Simulation summary

compound  symmetry  system  method  remark  formation energy [eV]
ordered GeSb2S0.5Te3.5  Pm  neutral Ge on the Te site (site 6 of 7), 28-atom supercell, referenced to the pure elements  vdW-DF-C09  doubtful: it includes the strain energy of another functional's geometry  1.4
La5AgTe8  I-4  neutral Ag on the Te site (site 1 of 2), 28-atom supercell, referenced to the pure elements  HSE06 hybrid DFT  doubtful: it includes the strain energy of another functional's geometry  2.9
Hf2ZrCo4Si4  Immm  neutral H interstitial, 33-atom supercell, referenced to the pure elements  r2SCAN meta-GGA  -  0.1
Ag4Cu  C2/m  neutral N interstitial, in the copper-rich limit, using a cell of 30 atoms  r2SCAN+D4  -  2.2
WIr7  Fm-3m  neutral Ir vacancy (next to 12 Ir), in the iridium-rich limit, using a cell of 32 atoms  SevenNet-l3i5 (machine-learned potential)  -  1.3
Mg2AgO6I  R3  neutral Ag vacancy, 40-atom supercell, referenced to the pure elements  MACE-MPA-0 (machine-learned potential)  -  0.1
SrIrRh2Ga4  R-3m  neutral Ir vacancy, 32-atom supercell, referenced to the pure elements  r2SCAN+D3(BJ)+SOC  doubtful: it includes the strain energy of another functional's geometry  0.7
ikunolite (Bi4S3)  R-3m  neutral Bi vacancy (6-fold site), 28-atom cell, Bi-rich  DFT-LDA  doubtful: it includes the strain energy of another functional's geometry  1.5